{"compound": "C2/m CoGe(001) on P-4m2 AlGaAs2(001) [zincblende (100)]", "method": "r2SCAN+rVV10 with HSE06 band edges", "remark": "this method failed a lab check: a barrier's change between two metals on one substrate", "Ec − EF at the interface [eV]": 0.93, "EF − Ev at the interface [eV]": 0.82}
{"compound": "film of tetragonal Bi2O2Se(101) on monoclinic LuNbO4(010)", "method": "r2SCAN+rVV10", "ideal work of separation [J m-2]": 0.30, "minimum interfacial distance [Å]": 2.87, "interfacial dipole [eV]": -0.12}
{"compound": "film of monoclinic TiO(20-1) on tetragonal AcOBr(001)", "method": "r2SCAN+rVV10", "minimum interfacial distance [Å]": 2.86, "interfacial dipole [eV]": 0.09}
{"compound": "film of cubic BAs(110) on cubic Cu3TaSe4(110)", "method": "r2SCAN+rVV10", "minimum interfacial distance [Å]": 2.06}
{"compound": "Cu as an interstitial at the interface of In0.25Ga0.75As on GaAs(001)", "system": "1.56×10¹⁴ per cm²", "method": "HSE06", "ΔE (interstitial in GaAs interior minus main interface site) [eV]": 0.13, "interstitial site energy at the interface, referenced to the main interface site [eV]": 0.00, "ΔE (interstitial in In0.25Ga0.75As interior minus main interface site) [eV]": -0.11}
{"compound": "AlxGa1−xAs (x = 0.25)/Ge heterojunction on a (110) GaAs substrate", "method": "HSE06+SOC", "remark": "this method failed a lab check: barrier for electrons", "conduction-band offset (Ge minus Al0.25Ga0.75As) [eV]": -0.177}
{"compound": "P4/nmm PbClF(001) on Pnma SrZrO3(010)", "method": "r2SCAN+rVV10", "ideal work of separation [J m-2]": 0.69, "minimum interfacial distance [Å]": 2.74, "interfacial dipole [eV]": 0.17}
{"compound": "a-B0.7Al0.3O1.5 gate dielectric on 1L WS2", "method": "r2SCAN", "remark": "a learned potential made the glass; this method failed its lab check", "gate insulator density ρ_ins [g/cm^3]": 1.957, "optical permittivity of the dielectric": 2.138}
{"compound": "Pnma TlAgTe(001) on Pnma LaBO3(100)", "method": "r2SCAN+rVV10", "ideal work of separation [J m-2]": 0.60, "minimum interfacial distance [Å]": 2.36, "interfacial dipole [eV]": 0.59}
{"compound": "a-Tm0.8Nb0.2O1.7 gate dielectric on InP", "method": "r2SCAN", "remark": "a learned potential made the glass; this method failed its lab check", "gate insulator density ρ_ins [g/cm^3]": 8.161, "optical permittivity of the dielectric": 4.004}
{"compound": "a-Si0.8Nb0.2O2.1 gate dielectric on GaN", "method": "r2SCAN with hybrid band edges", "remark": "a learned potential made the glass", "hole tunneling barrier [eV]": 2.001}
{"compound": "film of cubic K2Pt(110) on cubic La2Zr2O7(110)", "method": "r2SCAN+rVV10", "ideal work of separation [J m-2]": 0.68, "minimum interfacial distance [Å]": 2.59, "interfacial dipole [eV]": -0.41}
{"compound": "film of YPt3 on diamond(111)", "method": "r2SCAN", "interfacial energy [J m-2]": 3.52}
{"compound": "film of PdIn on SiGe(100)", "method": "r2SCAN", "interfacial energy [J m-2]": 0.72}
{"compound": "tetragonal SnO(001)/orthorhombic Sr2Ge(001)", "method": "r2SCAN+rVV10 with HSE06 band edges", "valence-band offset (SnO minus Sr2Ge) [eV]": -0.42, "conduction-band offset (SnO minus Sr2Ge) [eV]": -0.96}
{"compound": "film of orthorhombic Bi2Al4O9(001) on tetragonal Pb2ZrTiO6(110) [perovskite (100)]", "method": "r2SCAN+rVV10", "ideal work of separation [J m-2]": 1.01, "minimum interfacial distance [Å]": 2.11, "interfacial dipole [eV]": -0.06}